Computed values

Task: estimate the r²SCAN result for interstitial C at the Σ5 (310)[001] symmetric tilt grain boundary in L12 Al3Sc (one solute atom per 1.06 nm²) (remark: not checked against measurements).
Answer: minimum segregation energy over all sites, referenced to an interstitial site in bulk Al3Sc (negative = attractive) -0.86 eV

Task: estimate the r²SCAN result for interstitial O at the coincidence interface of Al3Sc(111) with Si-terminated 3C-SiC(111) (1 solute per 1.16 nm², 4:13 surface unit cell match, twist angle 13.9°, SiC strain 4.1% and 4.1%) (remark: not checked against measurements; an idealized interface, with no sites tried inside the SiC).
Answer: minimum segregation energy over all sites, referenced to an interstitial site in bulk Al3Sc (negative = attractive) -1.54 eV

Task: estimate the RPBE result for interstitial C at the Al3Sc(111)/N-terminated WC-type TaN(0001) interface (1 solute per 0.87 nm², 1:4 surface unit cell match, twist angle 0°, TaN strain -1.6% and -1.6%) (remark: not checked against measurements; an idealized interface, with no sites tried inside the TaN).
Answer: minimum segregation energy over all sites, referenced to an interstitial site in bulk Al3Sc (negative = attractive) 0.23 eV

Task: estimate the r²SCAN result for H_i at the Al3Sc(111)/Ru(0001) CSL interface (one solute atom per 0.87 nm², with Ru strained 2.7% and 2.7% to fit a 3:13 surface-cell match at 16.1° rotation) (remark: not checked against measurements; an idealized interface, with no sites tried inside the Ru).
Answer: minimum segregation energy over all sites, referenced to an interstitial site in bulk Al3Sc (negative = attractive) -0.64 eV